Calculated properties

H_i in a-InGaZnO4 (168-atom sample no. 6, Fermi level at the conduction band minimum, against ½H2) was studied in r²SCAN (remark: a learned potential made the glass; the activation energy is too high, to judge by measurements), where its sum of the lowest formation energy and the long-range migration barrier, charge +1 equals 0.24 eV.
the gas-phase reaction AsH2(SMe) → AsH + MeSH was studied in transition-state theory on ωB97M(2)//PBE0-D3(BJ) (remark: not checked against measurements; the products need a change of spin), where its log10 of the first-order rate coefficient at the high-pressure limit, in s⁻¹, at 200 °C equals -6.6, its log10 of the first-order rate coefficient at the high-pressure limit, in s⁻¹, at 300 °C equals -3.0 and its log10 of the first-order rate coefficient at the high-pressure limit, in s⁻¹, at 400 °C equals -0.5.
Within LAK on r2SCAN geometries, an O atom (bonded to 1 In, 1 Ga and 2 Zn; 3.78 Å from the defect) at an O vacancy holding two H (charge +2; as one H on metal and a hydroxyl; the missing O was bonded to 3 In and 1 Zn; nearest metals In at 2.0 Å, Zn at 2.1 Å, In at 2.3 Å, In at 2.7 Å and Ga at 3.1 Å) in amorphous phase of In-Ga-Zn-O with 4:2:3 cation stoichiometry (remark: such values missed their lab check; a learned potential made the glass) is found to have an oxygen-17 quadrupolar coupling C_Q of 1.58 MHz.
An O atom (neighbours Ga at 1.95 Å (which has 4 O), Zn at 2.08 Å (4 O), In at 2.12 Å (6 O), In at 2.27 Å (6 O); 2.77 Å from the defect) at an O vacancy holding two H (charge 0; as two H on metals; the missing O was bonded to 2 In, 1 Ga and 1 Zn; nearest metals Zn at 1.9 Å, In at 2.2 Å, Ga at 2.3 Å, In at 2.6 Å and Zn at 3.1 Å) in amorphous phase of In-Ga-Zn-O with 2:1:2 cation stoichiometry was studied in HSE06 on r2SCAN geometries (remark: such values missed their lab check; a learned potential made the glass; includes a lasting rearrangement of the glass; the sign means little, as η is near 1), where its oxygen-17 quadrupolar coupling C_Q equals -2.95 MHz and its electric field gradient asymmetry parameter equals 0.96.